DFT results

When 1T-HfTe₂ (P3̄m1) (under 1 GPa) is calculated with r²SCAN+D3(BJ) (remark: without LO-TO splitting), the top zone-centre optical mode is 186 cm⁻¹.